{"compound": "Co3NiCu2", "space_group": "P-6m2", "system": "(11-20) surface, 7.4 Å film", "method": "r²SCAN", "density of states within about 0.2 eV of the Fermi level [states/eV per atom]": 0.746, "spin polarisation near the Fermi level [%]": -59.65, "largest spin moment on one atom [μB]": 2.101}
{"compound": "CaV2O6", "space_group": "C2/c", "system": "(001) surface, 11.1 Å film", "method": "WC", "electron affinity [eV]": 4.05}